First-principles data

Task: estimate the DFT (PBEsol) result for SnNi2SeS2 (space group C2/m).
Answer: cell volume per atom 17.0 Å^3/atom